formula  symmetry  case  method  net spin moment [Bohr magnetons per atom]  experimental value
CoPtPdNi  Cmmm  uniaxial strain ∥ [001]: +0.5%  WC  0.80  -
CoCuAl2  R3m  -  PBEsol  0.23  -
iron(III) oxyfluoride  Pmn21  (001) in-plane biaxial strain of -3.6%, no out-of-plane cell relaxation  r²SCAN  0.00  -
HfNbTi2O8  Cmm2  +3% shear strain between [100] and [001]  WC  0.05  -
L21 Rh2MnSn  -  -  PBEsol  1.18  saturation moment per atom 0.775 μB (L2_1)
Mn6AgZnN2  P4/mmm  uniaxial strain ∥ [100]: +2.4%  PBEsol  1.08  -
Gd2Ru3Tl9  Cmcm  -  PBE+U  0.00  -
Ba3CaMn4F16  Cm  -  r²SCAN  0.00  -